1. Si0.5Ge0.5(100)(2×1) surface with one hydrogen atom bonded to each end of every dimer, Ga atom (in C2H6Ga; bonded to 2 C, and to Ge of the surface) of reacted GaMe3 (split into C2H6Ga (on Ge) and CH3 (on Si)), coverage 0.82 per nm²: r²SCAN on r²SCAN+rVV10 geometries (remark: one random arrangement of the alloy; other products may be lower) Bader charge of Ga (ground state) 1.02 e, Bader charge of Ga (with the core hole, counting its charge) 1.08 e, adsorbate's gain of Bader electrons with the core hole (which overstates the charge transfer) 0.57
2. β-Si3N4(0001) with 6.0 OH and 6.0 NH per nm², carrying the product of Mo(CO)6 → Mo(CO)5* + CO, reaction Mo(CO)5* + H2 → Mo(CO)5(H2) (which leaves the surface), 1.50 nm² cell: rev-vdW-DF2//r²SCAN+rVV10 (remark: not checked against measurements; the saddle may be that of another motion; the slab has a lower form) activation barrier (from the adsorbed state) 0.63 eV, transition-state energy (relative to the separated reactants) 0.55 eV
3. cubic BAs (space group F-43m), Be on B's site, in the growth that favours it most, with chemical potentials relative to the elements of -0.71 eV for Be and -0.24 eV for B: r²SCAN with HSE06 band edges + a hydrogenic model with r²SCAN's band mass (remark: not checked against measurements) formation energy with Fermi level at valence band top (charge 0) 1.23 eV
4. amorphous SiO2 with 4.1 OH per nm², I atom (in a molecule with no bond to the surface; bonded to C; accepting 2 H bonds from O) of intact adsorbed EtI, coverage 0.69 per nm²: r²SCAN ΔSCF on r²SCAN+rVV10 geometries (remark: not checked against measurements; one small patch, and a learned potential made the glass; the surface is metastable, as it has a lower form) core-level I 3d5/2 binding-energy shift (relative to I bonded to C in gaseous EtI) -0.20 eV, initial-state part of the I 3d5/2 shift (relative to I bonded to C in gaseous EtI) 0.70 eV, final-state (screening) part of the I 3d5/2 shift (relative to I bonded to C in gaseous EtI) -0.90 eV
5. LuB12 (space group Fm-3m), r2SCAN structure: LAK mean Fermi velocity 11.3 ×10⁵ m/s
6. Mo(110) (clean surface), bis(ethylcyclopentadienyl)ruthenium adsorbed on a full inhibitor layer of ethanol (bound by EtOH → C2H5O* + ½ H2; 5.9 per nm²), 1.54 nm² cell, gas at 10 Pa: transition-state theory on rev-vdW-DF2//r²SCAN+rVV10 (remark: not checked against measurements; with estimated vibrations) log10 of the equilibrium fractional coverage by the intact molecule, ignoring reactions (250 °C) -9.5
7. polar orthorhombic Pca2₁ ZrO2 with a proton bound to O at the 180° domain wall on (010), with the tetragonal pattern kept and the polar layers in register, charge +1, defect at (0.25, 0.25, 0.25) of the non-polar parent's cell, 4-fold O site, one defect per 54 Å² of wall, wall moving with oxygen staying in its cation tetrahedron: PBEsol on r²SCAN+rVV10 geometries (remark: not checked against measurements) barrier for the same area of wall without the defect 0.098 eV
8. gaseous NbEtF4, name: ethyltetrafluoroniobium: ωB97M-V//ωB97X-D3(BJ) C 2p share of the orbital emptied by vertical ionization 54 %, Nb 4d share of the orbital emptied by vertical ionization 21 %, H 1s share of the orbital emptied by vertical ionization 12 %, F 2p share of the orbital emptied by vertical ionization 8 %, root-mean-square radius of the orbital emptied by vertical ionization 1.7 Å
9. hydroxylated monoclinic ZrO2(-111), with 4.5 bridging OH per nm², etch step HF(g) → F (on 1 Zr) + H (on 1 O) (HF splitting its H-F bond, starting over Zr and O), 1.33 nm² cell: HSE06-D3(BJ)//r²SCAN+rVV10 (remark: not checked against measurements) adsorption energy before reaction (negative if bound) -0.87 eV, reaction energy (from the separated reactants to the product) -1.33 eV
10. N in place of one Rh atom 4.3 Å below the Rh(111) surface, N relaxes off the site: r²SCAN+rVV10 on rescaled rev-vdW-DF2 geometries (remark: the same calculation in rev-vdW-DF2 missed its lab check on pure metals; the slab may have a lower magnetic state) substitution energy (N taken from gaseous NH3 minus 3/2 H2, Rh returned to solid Rh) 3.90 eV
11. elementary step RuOF3* + * → RuF3* + O* on Ru(0001): rev-vdW-DF2 Ru-O distance in the transition state (breaking bond) 2.30 Å, magnitude of the transition state's imaginary frequency (rigid slab) 255 cm-1, net Bader charge on the adsorbate in the transition state -1.48 e, zero-point correction to the forward barrier -0.03 eV
12. Ti–O bond cleavage in Ti(OH)3-OTi(OH)3 (TiO2 cluster model) by two HF molecules in aqueous solution, 3 further explicit waters, etchant at 1 mol/L, its parts already together, a path on which the metal first binds the new group: LC-ωPBE-D3(BJ)/SMD//B3LYP-D4 (remark: this method missed its lab check; the metal has fewer neighbors than in many solids, so may react far more easily than its film; the metal may hold too few waters; ωB97M-V's barriers on metals are below measured ones; forms with a further bridge, which can be much lower, were left out) Gibbs energy barrier at 25 °C (largest rise from the reactants or any minimum reached first) 31.8 kJ/mol, log10 of the Eyring rate per bond in s⁻¹ (25 °C, 1 mol/L of preassociated etchant) 7.2
13. hexagonal ZnO (P63mc) with Sr substituting for 2.78% of the Zn atoms (1.2×10²¹ cm⁻³), periodic array of neutral dopants, at the undoped r2SCAN lattice, no spin-orbit coupling: TASK on r²SCAN geometries (remark: not checked against measurements) number of free carriers per dopant in the host's bands 0.00
14. Se–Se pair (neutral atoms, isolated), lowest electronic state found, relative to the separate atoms: scalar-relativistic ωB97M-V (remark: not checked against measurements) interaction energy (0.6 Å apart) 1051.2 eV, interaction energy (0.7 Å apart) 581.7 eV, interaction energy (0.8 Å apart) 338.6 eV, interaction energy (0.9 Å apart) 208.5 eV, interaction energy (1 Å apart) 133.5 eV, interaction energy (1.1 Å apart) 86.81 eV
15. monoclinic hafnium(IV) oxide (space group P21/c, monoclinic), Fe_i center, charge +1, spin 3/2, about Ci symmetry, nucleus: O with 1 Fe at 2.04 Å and 3 Hf at 2.12 to 2.16 Å, 2.04 Å from the atom with the most spin, mean of 2 alike: r²SCAN on HSE06 geometries (remark: in a test radical the isotropic part was over 25% off the all-electron value) isotropic ¹⁷O hyperfine coupling a -13.2 MHz, axial ¹⁷O hyperfine coupling b (A∥ = a + 2b) -2.08 MHz
16. Al2O3 (space group R-3c), corundum-type structure, in compression along [0001], other stresses relaxed: r²SCAN (remark: past the first instability in r2SCAN) transverse strain (along [2-1-10], at 24% compressive strain) 7.2 %, transverse strain (along [2-1-10], at 26% compressive strain) 8.0 %, transverse strain (along [2-1-10], at 28% compressive strain) 9.0 %, transverse strain (along [2-1-10], at 30% compressive strain) 9.8 %
17. gas-phase dissociative ionization e⁻ + GeMe3(NEtMe) → GeMe3⁺ + NEtMe + 2 e⁻: PBE0-D3(BJ)//ωB97X-D3(BJ) (remark: not checked against measurements) thermochemical threshold energy at 0 K 9.30 eV
18. intermetallic Al3Ir (space group P63/mmc, hexagonal), iridium-on-aluminum-site plus aluminum monovacancy pair: r²SCAN (remark: not checked against measurements; a lower path may exist; a lower form of the defect may exist; the crystal distorts easily, so it may depend on the cell) migration volume (in the basal plane) 8.8 Å³, Vineyard attempt frequency (in the basal plane) 1.8 THz, magnitude of the saddle's imaginary frequency (in the basal plane) 1.9 THz
19. aqueous cleavage of the Si-Br bond of Si(SiH3)3-Br (a cluster model of silicon after a halogen's etch) by water (helped by NH4⁺), 3 further explicit waters, etchant at 1 mol/L, associative path: LC-ωPBE-D3(BJ)/SMD//B3LYP-D4 (remark: this method missed its lab check) Gibbs energy of the reactant complex relative to the separated reactants (25 °C) 31.0 kJ/mol, Gibbs energy of the first transition state relative to the separated reactants (Si-O forms, 25 °C) 37.7 kJ/mol, Gibbs energy of the intermediate relative to the separated reactants (adduct, 25 °C) 23.0 kJ/mol, Gibbs energy of the second transition state relative to the separated reactants (Si-Br breaks and H transfer, 25 °C) 23.0 kJ/mol, Gibbs energy of the product complex relative to the separated reactants (25 °C) 11.1 kJ/mol
20. SiCl3CH3 adsorbate on Mo5Si3(110), Si-terminated: rev-vdW-DF2 (remark: this method missed its lab check) adsorption energy (negative if bound) -0.42 eV, formation energy (against CH4(g), SiH4(g), HCl(g) and H2(g)) -2.80 eV
21. gas-phase reaction IrI → Ir + I: PBE0-D3(BJ) (remark: spin-orbit coupling is treated only roughly) Ir-I distance to the leaving ligand in the reactant 2.448 Å, total Wiberg-Mayer bond order to the leaving ligand 1.22, relaxed force constant of the bond that breaks 224 N/m, Bader charge on the leaving ligand in the reactant -0.11 e, electronic dissociation energy to unrelaxed fragments 285 kJ/mol
22. Pca2₁ ZrO2 with an uncompensated oxygen-vacancy concentration of 1.56% of the O sublattice, stress-free, Zr32O63 cell: r²SCAN (remark: not checked against measurements) mean static permittivity (at fixed strain) 25.8, mean optical permittivity 5.25, static permittivity along the long axis a (at fixed strain) 22.1, static permittivity along b (at fixed strain) 27.8, static permittivity along the polar axis c (at fixed strain) 27.6
23. H-atom loss on electron ionization of gaseous GaH3(PH3) (products: GaH2(PH3)⁺ + H + 2 e⁻): B2GP-PLYP-D3(BJ)//ωB97X-D3(BJ) (remark: not checked against measurements) thermochemical threshold energy at 0 K 9.21 eV
24. a-In–Ga–Zn–O with cation ratio In:Ga:Zn = 2:1:2, Ga atom (bonded to 5 O at 1.88 to 2.04 Å), defect-free, quenched sample 1: r²SCAN with semicore states (remark: such values missed their lab check; a learned potential made the glass) quadrupole coupling C_Q of ⁷¹Ga 15.0 MHz